Task: estimate the DFT-PBEsol result for the (110) face of AlRh$_{2}$Ta in P4/mmm, tetragonal (6.1 Å thick film).
Answer: specific surface energy 2.62 J m-2

Task: estimate the HSE06+D3(BJ) result for Hf incorporated on the Ta sublattice in 2H-TaS$_{2}$ (substituted fraction x = 1/8).
Answer: substitution energy E$_{sub}$ -0.83 eV

Task: estimate the DFT-HSE06 result for Te substituting for Sb (next to 1 Al and 3 In) in InAlAsSb in R3m (1 in 8).
Answer: calculated largest energy gap near the Fermi level 0.659 eV and calculated energy gap between occupied and unoccupied states 0.000 eV

Q: What does DFT-HSE06 give for AlCuSSe in Cc, monoclinic?
A: The calculated largest energy gap near the Fermi level is 2.688 eV and the calculated energy gap between occupied and unoccupied states is 2.688 eV.

Q: What does DFT-PBEsol give for La incorporated on the U sublattice (next to 2 Fe and 12 Si) in Fe$_{2}$U$_{3}$Si$_{7}$ in P2/m, monoclinic (substituted fraction x = 1/6)?
A: The mean density of states in a window of roughly ±0.4 eV centred on E$_{F}$ is 1.354 states/eV per atom, the spin polarization around the Fermi energy is 45.29 %, the total spin magnetic moment of the cell is 5.663 μB and the largest atomic spin magnetic moment is 1.451 μB.

Q: What does SCAN give for the (11-20) surface of InSnI3 in R-3 (8.0 Å film)?
A: The conduction band minimum below the vacuum level is 3.44 eV.

Task: estimate the DFT-r2SCAN result for the (100) surface of Mg2Zn3S4Se in I-4m2 (5.8 Å film).
Answer: ionization potential 5.97 eV

Q: What does r2SCAN+SOC give for Ti incorporated on the Zr sublattice (site 1 of 2) in Ta$_{4}$Zr$_{3}$C$_{7}$ in C2/m, monoclinic (substituted fraction x = 1/9) (remark: doubtful: it includes the strain energy of another functional's geometry)?
A: The substitution energy E$_{sub}$ is 0.29 eV.